| crystal | space group | system | method | remark | result |
|---|---|---|---|---|---|
| (100) BiCY3 surface | P4/mbm | 10.3 Å thick | LDA | - | work function 3.02 eV |
| AlN | F-43m | Ni substituting for Al, 1 in 27 | r²SCAN | - | a-axis lattice constant 4.373 angstrom; doped-site bond distance d_avg, averaged over the 4 nearest neighbours 1.941 angstrom; per-atom volume change ΔV/V0 0.209 % |
| CdI2-type zirconium ditelluride | - | rhodium substituting for zirconium (Rh_{Zr}), 1-in-9 replacement | HSE06+D3(BJ) | doubtful: it includes the strain energy of another functional's geometry | ΔE_sub 2.20 eV |
| InSe2Y | R3m | neutral indium on the selenium site (In_{Se}) (3-fold site), cell size N_atoms = 28 | r²SCAN | - | average outward relaxation of the first-neighbor shell around the defect 0.199 angstrom; max. displacement of host atoms 0.718 angstrom |
| MgCdS2 | Pna21 | (010) surface, 8.1 Å film | HSE | - | calculated smallest direct gap 3.645 eV |
| AlPdTiZn | F-43m | neutral vacancy on the aluminum sublattice (V_{Al}), cell size N_atoms = 32 | GGA-PBEsol | - | N(E) within ~0.4 eV of EF 0.470 states/eV per atom |
| Ge2LaMn3 | P63/mmc | - | GGA-PBEsol | - | N(E) within ~0.4 eV of EF 0.970 states/eV per atom; spin polarization P close to the Fermi level 8.67 %; maximum local spin moment 1.998 μ_B |
| Ba4FN2 | R-3m | - | HSE | - | N(E) within ~0.4 eV of EF 0.210 states/eV per atom |
| InLaPdPt | P63mc | - | r²SCAN | - | a-axis lattice constant 4.643 angstrom; c-axis lattice parameter 9.444 angstrom; volumetric mass density 10.46 g/cc; mean nearest-neighbor separation 2.860 angstrom; minimum interatomic distance 2.775 angstrom |
| BiLa2O2 | I4/mmm | selenium substituting for oxygen (Se_{O}), 1-in-10 replacement | LDA | - | ΔE_sub 5.87 eV |
| Mg2Pd2Sc | P-3m1 | - | HISS | - | calculated band gap Eg 0.00 eV |
| GaBN2 | P3m1 | - | HSE06@PBE | - | calculated band gap Eg 4.81 eV |
| Cd3O7Zn4 | Cm | aluminum substituting for zinc (Al_{Zn}) (site 3 of 4), 1-in-12 replacement | HSE | - | ΔE_sub -3.20 eV |
| Be4SeTe3 | P-4m2 | - | HSE | - | calculated largest energy gap near the Fermi level 2.622 eV; calculated gap between the highest occupied and lowest unoccupied levels 2.622 eV |
| (110) BaH4Mg surface | Cmcm | 11.8 Å thick | HISS | - | calculated smallest direct gap 3.445 eV |
| Sr2Pt4Zn3In | P-4m2 | - | optB86b-vdW | - | N(E) within ~0.4 eV of EF 0.360 states/eV per atom |
| YZrBi | P4/nmm | (100) surface, 6.5 Å film | GGA-PBEsol | - | N(E) within ~0.2 eV of EF 1.209 states/eV per atom |
| CaPdGa11 | P-1 | neutral Ga vacancy (7-fold site), 26-atom cell, from the pure elements | rev-vdW-DF2 | doubtful: it includes the strain energy of another functional's geometry | formation energy E_f -0.34 eV |
| La4Pt3Ag | Pmm2 | - | r²SCAN | - | a-axis lattice constant 4.008 angstrom; lattice constant b 4.656 angstrom; c-axis lattice parameter 11.18 angstrom |
| BeSSe3Zn3 | R3m | - | r²SCAN | - | K0 72 GPa |
| Al2C2Nb3W | P3m1 | - | LDA | - | N(E) within ~0.4 eV of EF 0.386 states/eV per atom |
| (100) BrF2K3 surface | Immm | 10.7 Å thick | HSE | - | specific surface energy 0.28 J/m^2 |
| Ag2Au2Mg2ScZr | P-4m2 | tantalum substituting for zirconium (Ta_{Zr}), 1-in-4 replacement | PET-OMat-S (machine-learned potential) | - | ΔE_sub 1.55 eV |
| Zr3InC | Cmcm | Ga substituting for In, 1 in 6 | GGA-PBEsol | - | N(E) within ~0.4 eV of EF 0.680 states/eV per atom |